Task: estimate the DFT (LDA) result for a 2D form of PbO (lead monoxide) (in the SnO lattice) (remark: doubtful: it relaxed to a cell whose proportions differ from the given one's by over 8%; without LO-TO splitting).
Answer: top zone-centre optical mode 529 cm⁻¹

Q: What does DFT-PBEsol give for LaLuO3 (P3m1) (remark: without LO-TO splitting)?
A: The top zone-centre optical mode is 528 cm⁻¹.